Calculations on CuInP2Se6 (CIPSe) in No. 163 with r²SCAN+rVV10 shifted to the HSE06 gap yield a static refractive index n(0) of 2.93, a high-frequency dielectric constant ε∞ of 8.57, an optical constant n at 589 nm of 3.41, an optical birefringence (λ → ∞) of 0.515, a birefringence Δn at 589 nm of 0.745 and a photon energy hν at the 1 per micron onset of direct absorption of 1.70 eV.
With r²SCAN, we obtain for Ti2V2C3 in C2/m an average volume per atom of 11 Å^3/atom.